First-principles data

r2SCAN with HSE06 band edges gives a Ba/InAlP2(110) stack (remark: this method failed a lab check: a barrier's change between two contacts on one III–V crystal; this method failed a lab check: a barrier's change between two nitrides or other such compounds on Si or Ge) an electron Schottky barrier of 0.77 eV and a hole Schottky barrier of 1.47 eV.

r2SCAN with HSE06 band edges gives a PdCu/InAs(110) stack (remark: this method failed its lab check) an electron Schottky barrier of -0.40 eV and a hole Schottky barrier of 0.65 eV.

r2SCAN with HSE06 band edges gives a ScRh/AlAs(001) stack (remark: this method failed its lab check) an electron Schottky barrier of 0.91 eV and a hole Schottky barrier of 1.08 eV.

r2SCAN with hybrid band edges predicts that the Ga2AsP–a-Al0.7Sc0.3O1.29N0.14 interface (remark: a learned potential made the glass; this method failed its lab check) has a conduction band offset (CBO, barrier for electrons) of 1.739 eV and a valence band offset (VBO, barrier for holes) of 2.416 eV.

r2SCAN with HSE06 band edges gives a CaSn3/Si(110) stack (remark: this method failed its lab check) an electron Schottky barrier of 0.64 eV and a hole Schottky barrier of 0.48 eV.

r2SCAN with HSE06 band edges predicts that a Pd5B2/AlGaN2(0001) stack (remark: this method failed its lab check) has an electron Schottky barrier of 2.07 eV and a hole Schottky barrier of 2.12 eV.

r2SCAN+rVV10 with HSE06 band edges predicts that Pd(111) on a NbO2(101) substrate (remark: this method failed a lab check: a barrier's change between two metals on one substrate) has an electron Schottky barrier of 0.34 eV and a hole Schottky barrier of 1.18 eV.

r2SCAN+rVV10 with HSE06 band edges gives TiS3 monolayer supported on CuZn(110) (remark: this method failed a lab check: a barrier's change between two contacts, against spectra) an electron Schottky barrier of 0.196 eV and a hole Schottky barrier of 0.919 eV.